Calculated properties

## Cu3In2 (space group P-3m1), (0001) surface, 5.4 Å film
LDA results
remark: doubtful
density of states within about 0.2 eV of the Fermi energy: 0.427 states/eV per atom

## cubic NiGe₂ (space group #225), (1 1 0) slab, 10.0 Å film
r2SCAN results
density of states within about 0.2 eV of the Fermi energy: 0.347 states/eV per atom

## tetragonal Zr₄IrPt (space group #124), (1 0 1) slab, 8.4 Å film
optB88-vdW results
density of states within about 0.2 eV of the Fermi energy: 1.149 states/eV per atom

## Ca₂Pd₂In₃, thin (110)-oriented layer, about 8 Å thick (on the ordered crystal's own axes), with Sr for the outermost Ca
r2SCAN results
density of states within about 0.2 eV of the Fermi energy: 0.464 states/eV per atom

## BaAuGe, (11-20) film, about 9 Å thick (on the ordered crystal's own axes), with Ca for the outermost Ba
r2SCAN results
density of states within about 0.2 eV of the Fermi energy: 0.825 states/eV per atom

## SrLa5In6 (space group Immm), (100) surface, 8.3 Å film
r2SCAN results
density of states within about 0.2 eV of the Fermi energy: 0.952 states/eV per atom

## LuAgSn, thin (10-10)-oriented layer, about 8 Å thick
HSE06 results
density of states within about 0.2 eV of the Fermi energy: 0.435 states/eV per atom

## monoclinic Ag₄ZnIn₂ (space group #12), (0 0 1) slab, 14.6 Å film
HSE06 results
remark: doubtful
density of states within about 0.2 eV of the Fermi energy: 0.283 states/eV per atom

## tetragonal MgSnP (space group #129), (1 0 0) slab, 17.5 Å film
r2SCAN results
density of states within about 0.2 eV of the Fermi energy: 0.198 states/eV per atom

## Mn5Al (space group Cmmm), (100) surface, 5.8 Å film
PBEsol results
remark: doubtful
density of states within about 0.2 eV of the Fermi energy: 1.105 states/eV per atom
near-EF spin polarization: 4.74 %
largest single-site spin moment (m_max): 3.203 Bohr magnetons

## MnNi5, (10-10) film, about 7 Å thick ({11-20} on the underlying hexagonal axes), with Pt for the outermost Ni
MS-B86bl results
density of states within about 0.2 eV of the Fermi energy: 1.051 states/eV per atom
near-EF spin polarization: -37.62 %
largest single-site spin moment (m_max): 3.577 Bohr magnetons

## Cu8Sb (space group I4/mmm)
r2SCAN results
density of states within about 0.2 eV of the Fermi energy: 0.326 states/eV per atom

## tetragonal MgIr₈ (space group #139), (1 0 0) slab, 8.2 Å film
r2SCAN+D3(BJ) results
density of states within about 0.2 eV of the Fermi energy: 1.169 states/eV per atom

## orthorhombic Ti₂ZnAl₃ (space group #65), (1 0 0) slab, 5.8 Å film
LDA results
density of states within about 0.2 eV of the Fermi energy: 0.818 states/eV per atom

## tetragonal Ag₅Cu₄ (space group #139)
r2SCAN results
density of states within about 0.2 eV of the Fermi energy: 0.296 states/eV per atom

## Ru5Ni2 (space group R-3m), (11-20) surface, 5.3 Å film
HSE03 results
density of states within about 0.2 eV of the Fermi energy: 0.914 states/eV per atom

## trigonal Co₂NiGa₃ (space group #164), (10-10) slab, 10.5 Å film
PBEsol results
density of states within about 0.2 eV of the Fermi energy: 0.681 states/eV per atom
near-EF spin polarization: -6.98 %
largest single-site spin moment (m_max): 0.522 Bohr magnetons

## cubic ZrIrCuAl (space group #216)
r2SCAN results
density of states within about 0.2 eV of the Fermi energy: 0.671 states/eV per atom
Fermi-surface average of vF: 3.660 10⁵ m/s

## tetragonal RuRhPt₂Al₄ (space group #99), (1 1 0) slab, 10.9 Å film
mBEEF results
density of states within about 0.2 eV of the Fermi energy: 0.317 states/eV per atom

## tetragonal NbPd₂ (space group #139), (1 1 0) slab, 11.8 Å film
r2SCAN+rVV10 results
density of states within about 0.2 eV of the Fermi energy: 0.676 states/eV per atom

## trigonal Au₃Sb₂ (space group #164), (0001) slab, 8.2 Å film
PBEsol+D3(BJ) results
density of states within about 0.2 eV of the Fermi energy: 0.450 states/eV per atom

## YMn₂GeSi, thin (100)-oriented layer, about 8 Å thick
r2SCAN results
density of states within about 0.2 eV of the Fermi energy: 0.526 states/eV per atom
near-EF spin polarization: 14.39 %
largest single-site spin moment (m_max): 3.744 Bohr magnetons

## tetragonal SrNiAgGe (space group #129)
r2SCAN results
density of states within about 0.2 eV of the Fermi energy: 0.621 states/eV per atom

## orthorhombic MgNi₂H₃ (space group #64), (1 1 0) slab, 6.0 Å film
r2SCAN+rVV10 results
density of states within about 0.2 eV of the Fermi energy: 0.280 states/eV per atom

## Ni2SeTe2 (space group P-1)
r2SCAN+rVV10 results
density of states within about 0.2 eV of the Fermi energy: 0.600 states/eV per atom

## Y2Pt2Bi (space group P4/mbm), (100) surface, 11.8 Å film
PBEsol results
density of states within about 0.2 eV of the Fermi energy: 0.457 states/eV per atom

## Mg₂YNi, thin (001)-oriented layer, about 12 Å thick (on the ordered crystal's own axes), with In for the outermost Mg
LDA results
density of states within about 0.2 eV of the Fermi energy: 0.776 states/eV per atom

## CoPd4Al5 (space group P4/mmm)
PBEsol results
density of states within about 0.2 eV of the Fermi energy: 0.362 states/eV per atom
near-EF spin polarization: 0.44 %
largest single-site spin moment (m_max): 0.514 Bohr magnetons

## ZrIn2Ga (space group I4/mmm), (100) surface, 8.2 Å film
r2SCAN+SOC results
density of states within about 0.2 eV of the Fermi energy: 0.722 states/eV per atom

## tetragonal Pd₆CuAs (space group #139), (1 0 0) slab, 6.1 Å film
r2SCAN results
density of states within about 0.2 eV of the Fermi energy: 0.846 states/eV per atom

## monoclinic La₃Ni₇Cu₂ (space group #12), (1 0 0) slab, 4.1 Å film
LDA results
remark: doubtful: the average over energy may be far from the value at the Fermi level itself, and can even change the other way
density of states within about 0.2 eV of the Fermi energy: 0.952 states/eV per atom

## tetragonal Sr₂Cu₆As₅ (space group #139), (1 0 1) slab, 12.4 Å film
r2SCAN results
remark: doubtful: the cells may differ in a second way, such as a distortion that only some of them made, so their differences needn't come from the stated change
density of states within about 0.2 eV of the Fermi energy: 0.328 states/eV per atom